DFT results

| Crystal | Space group | Case | Functional | Remark | Result |
|---|---|---|---|---|---|
| slab of Si₀.₅Ge₀.₅(100)-(2×1) with each dimer atom's dangling bond saturated by one H and a further 6.5 O atoms adsorbed per nm² | - | cell area 1.23 nm² | r2SCAN+rVV10 | a rebuilt layer, which a real surface needn't reach; one random arrangement of the alloy | number of cleaved back bonds in the supercell 8 |
| extra Mg atom in phosphosilicate glass with one P to eight Si | - | midgap Fermi level | HSE06 on r2SCAN geometries | not checked against measurements; the glass is a bond-switching model; no lower charge was tried | energetically favoured charge state 0.00 e |
| amorphous indium gallium zinc oxide with an atomic ratio of In:Ga:Zn = 5:1:6 | - | Zn atom (neighbours O at 1.94, 1.95, 1.96 and 2.21 Å; H at 1.78 Å; nearest metal Zn at 2.96 Å; 1.78 Å from the defect) at interstitial H (charge 0; as H on metal; nearest metals Zn at 1.8 Å, Zn at 1.8 Å, In at 2.1 Å, Zn at 2.9 Å and In at 3.5 Å) | HSE06 on r2SCAN geometries | a learned potential made the glass; the structure isn't a minimum in HSE06; the isotropic part lacks core polarization; this form is never the stable one in HSE06 | isotropic part of the ⁶⁷Zn hyperfine interaction -32.0 MHz; smallest-magnitude principal value of the ⁶⁷Zn hyperfine tensor -22.8 MHz; principal value of A(⁶⁷Zn) with the second-largest magnitude -30.4 MHz; ⁶⁷Zn HFC tensor principal value of greatest magnitude -42.8 MHz |
| [WO₂(C₂HO₄)(C₂H₂O₄)(OH)(H₂O)] (solvent: water) | - | distorted octahedral, singlet, ligand bound by 2 carboxyl O, protonated at carboxyl O ×3; ligand, in any protonation state: oxalate | B3LYP-D4/C-PCM with no outer waters | - | maximum harmonic vibrational wavenumber 3768 cm-1 |
| the reaction MoO2I2(g) + 2/3 NH3(g) → Mo(s) + 1/3 N2(g) + O2(g) + 2 HI(g) | - | - | RPBE//rev-vdW-DF2 | this method missed its lab check, putting depositions too far uphill | reaction energy (electronic) 6.08 eV; Gibbs reaction energy at 200 °C, all gases at 1 bar each 4.80 eV; Gibbs reaction energy at 300 °C, all gases at 1 bar each 4.59 eV; Gibbs reaction energy at 400 °C, all gases at 1 bar each 4.38 eV |
| V_S near the interface of amorphous Al₂O₃ deposited on monolayer MoS₂ | - | 1.5 Å into the monolayer MoS2 from interface 2, at a site bonded to 3 Mo, Fermi level at the VBM of monolayer MoS2, against orthorhombic S8 | HISS | one site in one model; not checked against measurements | E_f (q = +1) 3.06 eV; E_f (q = 0) 3.18 eV; E_f (q = -2) 6.39 eV |
| otherwise H-covered Si(001)-2×1 | - | reaction GeH2* → Ge* + H2(g) (elimination from an adsorbed fragment; the group's H leaves with one of its own H atoms) bridging neighbouring atoms of two dimers in one row (Si and Si), 2.36 nm² cell | HSE06-D3(BJ)//r2SCAN+rVV10 | not checked against measurements | reaction energy including product desorption 0.71 eV; E_rxn, adsorbed final state, no desorption 0.67 eV; energy cost of desorbing the gaseous product from the surface 0.04 eV |
| [MoO₂(H₃SiO₄)(OH)(H₂O)₂](aq) ⇌ [MoO₃(H₃SiO₄)]⁻(aq) + 2 H₂O + H⁺(aq) | - | ligand, in any protonation state: silicate | ωB97M-V/C-PCM//B3LYP-D4 with no outer waters and a literature proton hydration energy | the same calculation in ωB97M-V/SMD missed its lab check | pKa (25 °C) -1.4 |
| MeOH adsorbed on β-Si3N4(0001) with 6.0 NH2 and 6.0 NH per nm² | - | adsorbed without dissociation, 0.67/nm² | r2SCAN+rVV10 | - | total Bader charge summed over the adsorbate atoms, net of nuclear charge -0.04 e; E_vac(after adsorption) − E_vac(before adsorption) 0.16 eV |
| loss of Cl⁻ from MoCl(CO)₅ on gas-phase electron attachment to leave neutral Mo(CO)₅ | - | - | B2GP-PLYP-D3(BJ)//ωB97X-D3(BJ) | not checked against measurements | 0 K thermochemical limit for the reaction -1.03 eV |
| nitrogen incorporated in place of oxygen in an amorphous oxide of In, Ga and Zn in the atomic ratio 10:1:1 | - | on O site, pre-defect bond distances 1.86 Å to Ga and 2.18/2.24/2.28 Å to In, E_C − E_F = 0, w.r.t. ½N₂ and ½O₂ | HSE | a learned potential made the glass; not checked against measurements, and a related check on crystals missed; one site in one model | E_f (q = +1) 5.49 eV; E_f (q = -1) 3.74 eV |
| second TS in the aqueous Si-O bond-breaking reaction between NH₃ and the Si(OH)₃-OSiH₃ cluster model of SiO₂ | - | 3 further explicit waters, etchant at 1 mol/L, associative path; at this point: Si-O breaks | ωB97M-V/SMD//B3LYP-D4 | - | Wiberg bond index of the Si–O bond to the leaving group 0.13; IAO atomic charge at the Si centre 1.90 e; charge of the departing O atom in the intrinsic atomic orbital basis -1.06 e |
| HfO₂:Be (Pca2₁, 3.12% cation-site substitution, 1.56% of O sites vacant for charge balance) | - | at zero stress, single quasirandom Hf₃₁BeO₆₃ supercell without domain walls, tensor axes: 1 long axis, 3 along P (P = 0 in fluorite) | HSE | not checked against measurements | elastic stiffness coefficient c11 (Voigt notation) 345 GPa; elastic stiffness coefficient c22 (Voigt notation) 392 GPa; elastic stiffness coefficient c33 (Voigt notation) 383 GPa; elastic stiffness coefficient c23 (Voigt notation) 121 GPa; elastic stiffness coefficient c13 (Voigt notation) 97 GPa; elastic stiffness coefficient c12 (Voigt notation) 133 GPa |
| H loss from C₂H₅* to give C₂H₄* and H* on the Si-terminated (210) facet of TiSi (axis convention b < c < a) | - | - | harmonic transition-state theory on r2SCAN+rVV10//rev-vdW-DF2 | the same calculation in rev-vdW-DF2 missed its lab check on barriers | log₁₀ of the forward rate constant k_f (s⁻¹) at 200 °C 6.9; log₁₀ of the forward rate constant k_f (s⁻¹) at 300 °C 8.0; log₁₀ of the forward rate constant k_f (s⁻¹) at 400 °C 8.8; base-10 logarithm of the per-site reverse rate constant in s⁻¹ at 300 °C and unit coverages 10.0 |
| amorphous InGaZnO4 (cooled at 270 K/ps) | - | Zn atom (bonded to 4 O; 3.88 Å from the defect) at interstitial H (charge -1; as a hydroxyl; nearest metals Ga at 2.3 Å, Ga at 2.6 Å, In at 2.9 Å, Ga at 2.9 Å and Zn at 3.0 Å) | LAK on r2SCAN geometries | such values missed their lab check; a learned potential made the glass; metals trap two of the electrons, and in HSE06 such forms are almost never as stable as charge +1; includes a lasting rearrangement of the glass | ⁶⁷Zn C_Q -8.6 MHz |
| reaction Ir(Cp)* + O* → Ir* + cyclo[CH(O)CHCHCHCH]* on Ir(111) | - | - | optB88-vdW//rev-vdW-DF2 | the same calculation in rev-vdW-DF2 missed its lab check; the saddle is only one stage's, and another may be higher; a much lower path may exist; DFT didn't follow the whole path | ΔE‡ from the separately adsorbed reactants 2.50 eV |
| removal of one hydrogen atom from an isolated CF₃CHFCHF₂ molecule to leave CHF₂CFCF₃ | - | parent molecule: 1,1,1,2,3,3-hexafluoropropane | ωB97M-V//ωB97X-D3(BJ) | not checked against measurements | bond dissociation energy at 0 K 4.29 eV |
| SiF₃-OB(OH)₂ + H₃PO₄ reaction in water (Si–O cleavage, borosilicate glass cluster model) | - | 3 additional explicit water molecules, 1 M etchant, associative mechanism | r2SCAN-D4/SMD//B3LYP-D4 | this method missed its lab check; in ωB97M-V/SMD it lies below a neighboring minimum, so is no barrier from that side | Gibbs free energy of the first transition state (Si-O bond formation) relative to the separated reactants at 25 °C 23.3 kJ/mol; G_rel of the 3rd TS (H transfer, T = 25 °C, zero at separated reactants) 0.8 kJ/mol; Gibbs free energy of the fourth transition state (H transfer) relative to the separated reactants at 25 °C 13.2 kJ/mol; Gibbs energy of the fifth transition state relative to the separated reactants (Si-O breaks and H transfer, 25 °C) 17.9 kJ/mol |
| Si-terminated MoSi₂(101̄1) slab (hexagonal bulk structure) with CH₂CHCHCH adsorbed | - | - | rev-vdW-DF2 | - | d(C_ads–Si_surf), shortest 1.89 angstrom; d(C_ads–Mo_surf), shortest 2.31 angstrom; r_max(C–H), adsorbate-internal bonds 1.11 angstrom; longest C–C bond in the adsorbed species 1.53 angstrom |
| the gas-phase protolysis MoOCl4 + (CH3)2NNH2 → MoO(CH3N(CH3)NH)Cl3 + HCl | - | - | r2SCAN-D4//ωB97X-D3(BJ) | the same calculation in ωB97M-V missed its lab check on activation energies | activation enthalpy at 298 K relative to the separated reactants on the singlet surface -50.2 kJ/mol |
| amorphous In-Ga-Zn oxide (In:Ga:Zn = 1:1:2) | - | O atom (bonded to 1 Ga and 2 Zn; 3.71 Å from the defect) at interstitial H (charge +1; as a hydroxyl; nearest metals Ga at 2.4 Å, Zn at 2.5 Å, Zn at 2.6 Å, Zn at 2.8 Å and Ga at 2.9 Å) | r²SCAN | such values missed their lab check; a learned potential made the glass | C_Q(¹⁷O) 4.16 MHz; η_Q 0.84 |
| CHCHCHCC* on Al-terminated θ-CuAl₂(001) | - | - | rev-vdW-DF2 | - | q_Bader(ads) -3.71 e; ΔΦ upon adsorption (1 adsorbate per 1.46 nm²) -0.15 eV; largest harmonic frequency of the adsorbed species 3029 cm-1 |
| bare W(110) | - | WCl5 adsorbed on a full inhibitor layer of (dimethylamino)trimethylsilane (bound by SiMe3(NMe2) → SiC5H14N* + ½ H2; 2.0 per nm²), less one molecule per cell,, 1.48 nm² cell | r2SCAN+rVV10 | not checked against measurements | adsorption energy for molecular (undissociated) adsorption, negative if favourable -6.71 eV |
| gaseous ICl3⁻ | - | doublet, anion of: iodine trichloride | ωB97X-D3(BJ) | - | Hirshfeld charge on I 0.19 e; lowest Hirshfeld partial charge on any Cl atom -0.40 e; most positive Hirshfeld charge on a single Cl atom -0.39 e; Hirshfeld spin population on the I atom 0.46; lowest Hirshfeld spin population on a single Cl atom 0.02; highest chlorine atomic spin population (Hirshfeld) 0.49 |
| amorphous SiO2 with 4.1 OH per nm² | - | etch step (*O)2SiCl2 + HCl(g) → (*O)SiCl3 + *OH (HCl breaking the Si-O back bond; once the site has reacted with 1 HCl), at the Si that starts bonded to O at 1.60, O at 1.61, Cl at 2.03 and Cl at 2.04 Å, whose 1.61 Å bond breaks, 1.45 nm² cell | HSE06-D3(BJ)//r2SCAN+rVV10 | not checked against measurements; one patch of a glass that a learned potential made; one site of one small amorphous model; the surface is metastable, as it has a lower form | reactant adsorption energy (negative if bound) -0.44 eV; reaction energy from separated reactants to product -0.13 eV |
| Cu | Fm3̄m, no. 225 | Mo impurity on the (111) surface, surface: vicinal (332) (unreconstructed), step: B (close-packed, triangular microfacet), terrace width: 11.7 Å, line density: 1 Mo/7.6 Å of step, site: substitutional Mo_Cu (top layer, mid-terrace) | r2SCAN+rVV10 on rescaled PBEsol geometries | relaxed with another moment than this method's; a lower electronic state may be missing | atomic magnetic moment of molybdenum 1.9 μB |
| clean (101) surface of anatase TiO₂ | - | etch step SF6(g) → F (on 1 Ti) + SF5 (on 1 O) (SF6 breaking its S-F bond), cell area 1.16 nm² | RPBE//r2SCAN+rVV10 | not checked against measurements | activation energy from the adsorbed state 2.47 eV; E_TS relative to the separated reactants 2.70 eV; energy barrier for the back reaction 2.81 eV; maximum energy climb along the reaction path, from any state to a later one 2.70 eV |
| gas-phase DEA pathway of TaCl₄(NC₄H₈) with TaCl₄⁻ as the ionic fragment and NC₄H₈ as the neutral fragment | - | ligand: pyrrolidino | r2SCAN-D4//ωB97X-D3(BJ) | not checked against measurements; a ground state's spin is unsure | 0 K thermochemical limit for the reaction 1.53 eV |
| gas-phase dissociation InMe(NMe2) → In(NMe2) + CH3 | - | - | ωB97M-V//ωB97X-D3(BJ) | not checked against measurements | bond dissociation energy at 0 K 0.82 eV |
| the gas-phase dissociative electron attachment e⁻ + TaCl4(OCH2CF3) → TaCl3(OCH2CF3)⁻ + Cl | - | - | PBE0-D3(BJ)//ωB97X-D3(BJ) | not checked against measurements | 0 K thermochemical limit for the reaction 2.16 eV |
| XeF₂ adsorbed on Ru(0001)-(2×2)-O with 0.25 ML O in hcp hollows | - | coverage 0.99 per nm², reacted: split into Xe (on Ru) and 2 × F (on Ru), 2 Xe-F bonds opened | r2SCAN+rVV10 | - | length of the shortest adsorbate-to-surface Xe-Ru bond 2.96 angstrom; length of the shortest adsorbate-to-surface F-Ru bond 1.93 angstrom |
| sulfur replacing one silicon atom in the topmost atomic plane of the nickel/silicon-terminated (111) surface of NiSi | - | unit cell with b < a < c | BEEF-vdW on rescaled rev-vdW-DF2 geometries | the same calculation in rev-vdW-DF2 missed its lab check on pure metals | E_sub (S from H₂S(g) − H₂(g), Si to Si(s)) -0.57 eV; energy of segregation from the corresponding site 4.9 Å deep to this site (negative if favorable) -1.64 eV |